According to PBEsol, In substituting for Si in Cs2SiF6 (Fm-3m) (1 in 4) has a theoretical maximum gap around the Fermi energy of 6.484 eV and a theoretical highest occupied to lowest unoccupied eigenvalue gap of 0.000 eV.
At the HSE06 level, Au3Zn5Cu3 (Cm) shows a theoretical band gap of 0.0 eV.
At the PBEsol level, a neutral O interstitial in SrCuTeO6 (P312) (27-atom cell, from the pure elements) (remark: doubtful) shows a defect formation energy of 0.8 eV.
At the rMS-RPBEl level, Ca2RuIrO6 (C2/m) (remark: doubtful: it includes the strain energy of another functional's geometry) shows a ΔE_f of -1.5 eV per atom.
At the r²SCAN level, monoclinic CoRhAs₂S₂ (P2₁) shows a median optical transition energy E_med of 3.227 eV and a mixing enthalpy with respect to P213 RhAsS and P213 CoAsS of 13.71 meV atom⁻¹.
According to HISS, sulfur at the oxygen position (next to 1 Pt and 2 Sn) in tetragonal SnPtO₄ (I4₁md) (1 in every 16 substituted) has a theoretical maximum gap around the Fermi energy of 3.005 eV and a theoretical highest occupied to lowest unoccupied eigenvalue gap of 3.005 eV.
According to r²SCAN+rVV10, a 2D sheet of orthorhombic ordered GaTe₀.₅Se₀.₅ (Pnma) (2-layer) (remark: doubtful: the result may have an error that comes from the set-up or the analysis) has an electron band mass of 0.21 m₀.
At the DD-RSH-CAM level, niobium at the germanium position in post-perovskite MgGeO₃ (Cmcm) (1 in every 6 substituted) shows a theoretical highest occupied to lowest unoccupied eigenvalue gap of 3.346 eV, a net μ_spin per cell of 1 Bohr magnetons and a maximum site-projected spin moment of 0.542 Bohr magnetons.
At the HSE06 level, the (11-20) surface of CaCuSb (P63/mmc) (4.4 Å film) (remark: doubtful: this k-mesh is coarse for a metal) shows an E_vac − E_CBM of 2.8 eV.
According to PBEsol, tetragonal Rb₂K₂OBr₂ (I4/mmm) has a second-order elastic constant C33 of 31.06 GPa, a second-order elastic constant C44 of 4.71 GPa, a Poisson's ratio (Hill) of 0.280, a longitudinal acoustic velocity (polycrystalline average) of 2.971 km s⁻¹, a S-wave velocity of the polycrystalline material of 1.642 km s⁻¹ and an elastic-constant Debye temperature T_D of 170.8 K.
At the optB86b-vdW level, iodine at the selenium position (site 1 of 3) in trigonal Hg₅ZnS₃Se₃ (P3m1) (1 in every 9 substituted) (remark: doubtful: it includes the strain energy of another functional's geometry) shows a ΔE_sub of -0.3 eV.
According to HSE12s, a neutral Mg vacancy in Mg2Y3Ag (P4/mmm) (24-atom cell) has a density of states within about 0.4 eV of the Fermi energy of 0.821 states/eV per atom.